First-principles data

Task: estimate the ωB97M-V/C-PCM//B3LYP-D4 result for the SiH2F-H + CH3CO3H reaction (Si–H oxidation, aqueous) (multistep oxidation in 1 M etchant with 3 extra explicit solvent waters) (remark: this method missed its lab check).
Answer: effective activation Gibbs energy at 25 °C (maximum rise above the lowest preceding minimum, reactants included) 97.8 kJ/mol and log10 of the Eyring rate constant per bond (s⁻¹) at 25 °C and 1 M etchant -4.3